At the r²SCAN+U fit to orders level, RbFeO$_2$ (rubidium ferrite) [Pna2$_1$, orthorhombic] (transition: Néel) shows a molecular-field Néel point (fit to ordered spin states) of 1329 K, a Curie-Weiss temperature from energy mapping of -1410 K, a spin-wave bandwidth (total-energy mapping method) of 136 meV and a magnon speed from a fit to the energies of magnetic configurations of 43.3 km s⁻¹.